First-principles data

[PBEsol ΔSCF on r²SCAN+rVV10 geometries] hydroxylated monoclinic HfO2(001) surface (7.6 bridging OH/nm²), Cl atom (bonded to Hf of the surface; accepting an H bond from O) of reacted AlCl3 (split into AlCl2 (on Hf and O) and Cl (on Hf)), coverage = 0.95/nm2 (remark: its lab check passed, but had no case like this; other products may be lower): core-level Cl 2p3/2 binding energy (from the vacuum level of the adsorbate-free surface, calibrated to one measured line) = 202.73 eV